Computed values

InGaZnO₄ in a low-density amorphous state at 5.53 g/cm³, In atom (bonded to 6 O at 2.03 to 2.42 Å), defect-free, melt-quenched sample 4 by LAK on r2SCAN geometries (remark: such values missed their lab check, which had only other elements; a learned potential made the glass) → quadrupole coupling C_Q of ¹¹⁵In -191 MHz